First-principles data

| Compound | Case | Functional | Remark | Isotropic ²⁷Al hyperfine coupling a [MHz] | Axial ²⁷Al hyperfine coupling b (A∥ = a + 2b) [MHz] |
|---|---|---|---|---|---|
| α-aluminum oxide | Ni in an interstitial position (Ni_i), charge +1, spin 1/2, about Ci symmetry, nucleus: Al with 6 O at 1.84 to 2.01 Å and 1 Ni at 2.18 Å, 2.18 Å from the atom with the most spin, mean of 2 alike | r²SCAN on HSE06 geometries | the isotropic part lacks core polarization | -17.7 | 0.81 |
| aluminum nitride | O–Hf defect pair (ON–HfAl), charge -1, spin 1/2, about Cs symmetry, nucleus: Al with 4 N at 1.86 to 1.90 Å, 3.32 Å from the atom with the most spin, mean of 2 alike | DFT-HSE06 | the isotropic part lacks core polarization | 27.2 | 1.55 |